formula; space group; case; functional; remark; result
wurtzite CdS; P6_3mc; Al_i center; DD-RSH-CAM; "a further charge may be stable; a lower state may be missing; the guest may have taken a host atom's site; this method missed its lab check"; highest stable charge 3 e
WSi2; I4/mmm; freestanding 1.14-nm-thick (110)-oriented thin film, 5 monolayers, 300 K, transport along [1-1-1]; PBEsol on rescaled r²SCAN geometries; not checked against measurements; "ballistic conductance per width (Fermi level shifted by -0.2 eV) 8.64 G₀/nm; ballistic conductance per width (Fermi level shifted by -0.1 eV) 8.11 G₀/nm; ballistic conductance per width (Fermi level shifted by +0.1 eV) 6.56 G₀/nm; ballistic conductance per width (Fermi level shifted by +0.2 eV) 6.28 G₀/nm"
gas-phase dissociation ZnMe(OMe) → Zn(OMe) + CH3; -; -; CCSD(T)//ωB97X-D3(BJ); not checked against measurements; bond dissociation energy at 0 K 3.31 eV
Cr adatom on a free-standing 1T-SnS2 monolayer containing a single top-layer S vacancy; -; adsorbed from below; r²SCAN+rVV10; -; "Bader charge of Cr 1.16 e; Hirshfeld moment of Cr 3.49 μB; net spin moment 4 μB; shortest Cr-S distance 2.30 Å; shortest Cr-Sn distance 2.77 Å"
diamond cubic Si; Fd-3m; Zn_i center, in the lowest-energy configuration along its migration path; HSE; the same calculation in r2SCAN missed its lab check; "relaxation volume (charge +2, Fermi level at the valence band top) 11.1 Å³; relaxation volume (charge +2, Fermi level at the conduction band bottom) 5.4 Å³"
gaseous Mo(CO)4(OH2); -; name: aquatetracarbonylmolybdenum; ωB97X-D3(BJ); -; largest C-Mo-O angle 162 degrees
gas-phase dissociative electron attachment e⁻ + SnCl3(OMe) → SnCl2(OMe)⁻ + Cl; -; -; r²SCAN-D4//ωB97X-D3(BJ); not checked against measurements; thermochemical threshold energy at 0 K -0.18 eV
aqueous ligand substitution [MoO2(C2H4NO2)(OH)(H2O)] + C2H5NO2 → [MoO2(C2H4NO2)(C2H5NO2)(OH)] + H2O; -; ligand, in any protonation state: glycinate; PBE0-D3(BJ)/SMD//B3LYP-D4 with 12 explicit outer waters; not checked against measurements, and ωB97M-V/SMD's mean absolute error on binding constants is 1.8 log units; log10 of the equilibrium constant at 25 °C 1.6